Calculated properties

vacancy on the Ni sublattice at the Si-terminated (011) surface of MnP-type NiSi, most stable bulk-truncated termination by PBEsol + transition-state theory with r2SCAN vibrations (remark: the same calculation in r2SCAN missed its lab check on pure metals' adatoms; a lower path may exist; may not be converged with the cell's size) => log10 of the defect's own diffusion coefficient in cm²/s at 300 °C (across [100]) -12.4, log10 of the surface mass-transport diffusivity δD in cm³/s at 100 °C (across [100], stoichiometric crystal) -34.9, log10 of the surface mass-transport diffusivity δD in cm³/s at 300 °C (across [100], stoichiometric crystal) -25.8, log10 of the surface mass-transport diffusivity δD in cm³/s at 400 °C (across [100], stoichiometric crystal) -23.3
silicon adatom on the Pd termination of Fe2P-type Pd2Si(10-11), most stable bulk-truncated termination by PBEsol + transition-state theory with r2SCAN vibrations (remark: the same calculation in r2SCAN missed its lab check on pure metals' adatoms; the vibrations may not be converged with the k-points; the crystal distorts easily, so it may depend on the cell; may be far off, as the crystal is nearly unstable; the path runs obliquely to this direction) => log10 of the defect's own diffusion coefficient in cm²/s at 300 °C (across [010]) -8.0, log10 of the surface mass-transport diffusivity δD in cm³/s at 100 °C (across [010], stoichiometric crystal) -31.7, log10 of the surface mass-transport diffusivity δD in cm³/s at 300 °C (across [010], stoichiometric crystal) -24.0, log10 of the surface mass-transport diffusivity δD in cm³/s at 400 °C (across [010], stoichiometric crystal) -21.9
hafnium disilicide (space group Cmcm), Si_i by RPBE + transition-state theory with r2SCAN vibrations (remark: the same calculation in r2SCAN missed its lab check on diffusion in compounds) => log10 of the defect's own diffusion coefficient in cm²/s at 300 °C (along c) -8.0
tantalum vacancy on the silicon/tantalum-terminated (11-20) face of C40-type TaSi2, most stable bulk-truncated termination by RPBE + transition-state theory with r2SCAN vibrations (remark: the same calculation in r2SCAN missed its lab check on pure metals' adatoms; a lower path may exist; a lower form of the defect may exist; may not be converged with the cell's size; this ideal face wouldn't be stable in equilibrium) => log10 of the defect's own diffusion coefficient in cm²/s at 300 °C (across [001]) -20.7
Al8Mo3 (space group C2/m), V_Mo, beta = 101° by r2SCAN + transition-state theory with r2SCAN vibrations (remark: this method missed its lab check on diffusion in compounds; a lower path may exist; uses lower magnetic states in which it wasn't relaxed; the path runs obliquely to this direction) => log10 of the defect's own diffusion coefficient in cm²/s at 300 °C (along a) -39.8
Al3Pt2 (space group P-3m1), Pt_i by r2SCAN + transition-state theory with r2SCAN vibrations (remark: this method missed its lab check on diffusion in compounds) => log10 of the defect's own diffusion coefficient in cm²/s at 300 °C (in the basal plane) -21.6
AlCu (space group C2/m), Cu_i, beta = 125° by r2SCAN + transition-state theory with r2SCAN vibrations (remark: this method missed its lab check on diffusion in compounds; the path runs obliquely to this direction) => log10 of the defect's own diffusion coefficient in cm²/s at 300 °C (along c) -15.5
W5Si3 (space group I4/mcm), W on Si's site paired with one Si vacancy by RPBE + transition-state theory with r2SCAN vibrations (remark: the same calculation in r2SCAN missed its lab check on diffusion in compounds; a lower path may exist) => log10 of the defect's own diffusion coefficient in cm²/s at 300 °C (along c) -30.8
the Al vacancy on Al/Lu-terminated L12 Al3Lu(111), ideal cut by PBEsol + transition-state theory with r2SCAN vibrations (remark: the same calculation in r2SCAN missed its lab check on pure metals' adatoms; this ideal face wouldn't be stable in equilibrium) => log10 of the defect's own diffusion coefficient in cm²/s at 300 °C -11.0, log10 of the surface mass-transport diffusivity δD in cm³/s at 100 °C (stoichiometric crystal) -36.5, log10 of the surface mass-transport diffusivity δD in cm³/s at 300 °C (stoichiometric crystal) -26.8, log10 of the surface mass-transport diffusivity δD in cm³/s at 400 °C (stoichiometric crystal) -24.1
trinickel silicide (space group Pm-3m), Ni-Si divacancy by PBEsol + transition-state theory with r2SCAN vibrations (remark: the same calculation in r2SCAN missed its lab check on diffusion in compounds; uses lower magnetic states in which it wasn't relaxed) => log10 of the defect's own diffusion coefficient in cm²/s at 300 °C -10.8
the Ti vacancy on Si-terminated C54 TiSi2(111), ideal cut, with a the shortest axis and c the longest by PBEsol + transition-state theory with r2SCAN vibrations (remark: the same calculation in r2SCAN missed its lab check on pure metals' adatoms; a lower path may exist; another, rearranged cut of this plane is lower) => log10 of the defect's own diffusion coefficient in cm²/s at 300 °C (along [-110]) -24.5, log10 of the surface mass-transport diffusivity δD in cm³/s at 100 °C (along [-110], stoichiometric crystal) -59.7, log10 of the surface mass-transport diffusivity δD in cm³/s at 300 °C (along [-110], stoichiometric crystal) -41.2, log10 of the surface mass-transport diffusivity δD in cm³/s at 400 °C (along [-110], stoichiometric crystal) -36.1
trimolybdenum silicide (space group Pm-3n), Mo_i by PBEsol + transition-state theory with r2SCAN vibrations (remark: the same calculation in r2SCAN missed its lab check on diffusion in compounds; its lowest form is Mo on Si's site plus Si interstitial) => log10 of the defect's own diffusion coefficient in cm²/s at 300 °C -10.0
Co adatom on Si-terminated fluorite CoSi2(311), most stable bulk-truncated termination by PBEsol + transition-state theory with r2SCAN vibrations (remark: the same calculation in r2SCAN missed its lab check on pure metals' adatoms; its lowest form is Si vacancy plus Si adatom plus Co adatom; the vibrations may not be converged with the k-points; a lower path may exist; the vibrations' electronic state is unsure; this ideal face wouldn't be stable in equilibrium) => log10 of the defect's own diffusion coefficient in cm²/s at 300 °C (across [0-11]) -23.5, log10 of the surface mass-transport diffusivity δD in cm³/s at 100 °C (across [0-11], stoichiometric crystal) -52.8, log10 of the surface mass-transport diffusivity δD in cm³/s at 300 °C (across [0-11], stoichiometric crystal) -37.9, log10 of the surface mass-transport diffusivity δD in cm³/s at 400 °C (across [0-11], stoichiometric crystal) -33.7
La_ad on La-terminated C15-Al2La(331), most stable bulk-truncated termination by RPBE + transition-state theory with r2SCAN vibrations (remark: the same calculation in r2SCAN missed its lab check on pure metals' adatoms; its lowest form is La on Al's site plus Al adatom; uses lower magnetic states in which it wasn't relaxed; this ideal face wouldn't be stable in equilibrium) => log10 of the defect's own diffusion coefficient in cm²/s at 300 °C (along [-110]) -9.4
the Mo adatom on Al/Mo-terminated A15 Mo3Al(100), ideal cut, lowest-energy termination by r2SCAN + transition-state theory with r2SCAN vibrations (remark: this method missed its lab check on pure metals' adatoms; a lower path may exist; may include the magnetism of the slab's underside; uses lower magnetic states in which it wasn't relaxed; this ideal face wouldn't be stable in equilibrium) => log10 of the defect's own diffusion coefficient in cm²/s at 300 °C (along the slower of two perpendicular surface axes) -21.6, log10 of the surface mass-transport diffusivity δD in cm³/s at 100 °C (along the slower of two perpendicular surface axes, stoichiometric crystal) -48.6, log10 of the surface mass-transport diffusivity δD in cm³/s at 300 °C (along the slower of two perpendicular surface axes, stoichiometric crystal) -35.2, log10 of the surface mass-transport diffusivity δD in cm³/s at 400 °C (along the slower of two perpendicular surface axes, stoichiometric crystal) -31.5
Ru2Si (space group Pnma), Ru-Si divacancy by r2SCAN + transition-state theory with r2SCAN vibrations (remark: this method missed its lab check on diffusion in compounds; its lowest form is 2 × Ru vacancy plus Ru on Si's site; a lower path may exist; uses lower magnetic states in which it wasn't relaxed) => log10 of the defect's own diffusion coefficient in cm²/s at 300 °C (along b) -19.2
RhSi (space group Pnma), interstitial Rh by PBEsol + transition-state theory with r2SCAN vibrations (remark: the same calculation in r2SCAN missed its lab check on diffusion in compounds; a lower path may exist) => log10 of the defect's own diffusion coefficient in cm²/s at 300 °C (along c) -18.2
ruthenium adatom on the Al termination of CsCl-type RuAl(100), most stable bulk-truncated termination by PBEsol + transition-state theory with r2SCAN vibrations (remark: the same calculation in r2SCAN missed its lab check on pure metals' adatoms; uses lower magnetic states in which it wasn't relaxed) => log10 of the defect's own diffusion coefficient in cm²/s at 300 °C -16.2, log10 of the surface mass-transport diffusivity δD in cm³/s at 100 °C (stoichiometric crystal) -55.0, log10 of the surface mass-transport diffusivity δD in cm³/s at 300 °C (stoichiometric crystal) -39.2, log10 of the surface mass-transport diffusivity δD in cm³/s at 400 °C (stoichiometric crystal) -34.8
V_Al on the Al–Li-terminated L1_2 Al3Li(111) surface, topmost atoms moved to the most favorable positions found, as-cut periodicity retained by PBEsol + transition-state theory with r2SCAN vibrations (remark: the same calculation in r2SCAN missed its lab check on pure metals' adatoms; its lowest form is Al vacancy plus Li on Al's site plus Al on Li's site; a lower form of the defect may exist; this form of the face wouldn't be stable in equilibrium) => log10 of the defect's own diffusion coefficient in cm²/s at 300 °C (along [10-1]) -7.7, log10 of the surface mass-transport diffusivity δD in cm³/s at 100 °C (along [10-1], stoichiometric crystal) -23.1, log10 of the surface mass-transport diffusivity δD in cm³/s at 300 °C (along [10-1], stoichiometric crystal) -18.7, log10 of the surface mass-transport diffusivity δD in cm³/s at 400 °C (along [10-1], stoichiometric crystal) -17.5
lanthanum adatom on the Si termination of ThSi2-type LaSi2(101), bulk-truncated surface by r2SCAN + transition-state theory with r2SCAN vibrations (remark: this method missed its lab check on pure metals' adatoms; its lowest form is Si vacancy plus Si adatom plus La adatom; a lower path may exist; a lower form of the defect may exist; another, rearranged cut of this plane is lower; this ideal face wouldn't be stable in equilibrium) => log10 of the defect's own diffusion coefficient in cm²/s at 300 °C (across [010]) -23.0
palladium monosilicide (space group Pnma), Pd-Si divacancy by r2SCAN + transition-state theory with r2SCAN vibrations (remark: this method missed its lab check on diffusion in compounds; a lower path may exist) => log10 of the defect's own diffusion coefficient in cm²/s at 300 °C (along a) -10.2
Rh2Si (space group Pnma), Rh vacancy by RPBE + transition-state theory with r2SCAN vibrations (remark: the same calculation in r2SCAN missed its lab check on diffusion in compounds) => log10 of the defect's own diffusion coefficient in cm²/s at 300 °C (along b) -9.5
V_Si on the Si-terminated (011) surface of MnP-type IrSi, most stable bulk-truncated termination by PBEsol + transition-state theory with r2SCAN vibrations (remark: the same calculation in r2SCAN missed its lab check on pure metals' adatoms; the perfect crystal would probably distort at 0 K; the crystal distorts easily, so it may depend on the cell) => log10 of the defect's own diffusion coefficient in cm²/s at 300 °C (across [100]) -16.1
the Al vacancy on Al-terminated CsCl-type ScAl(100), ideal cut, lowest-energy termination by PBEsol + transition-state theory with r2SCAN vibrations (remark: the same calculation in r2SCAN missed its lab check on pure metals' adatoms) => log10 of the defect's own diffusion coefficient in cm²/s at 300 °C -12.5, log10 of the surface mass-transport diffusivity δD in cm³/s at 100 °C (stoichiometric crystal) -33.0, log10 of the surface mass-transport diffusivity δD in cm³/s at 300 °C (stoichiometric crystal) -24.5, log10 of the surface mass-transport diffusivity δD in cm³/s at 400 °C (stoichiometric crystal) -22.1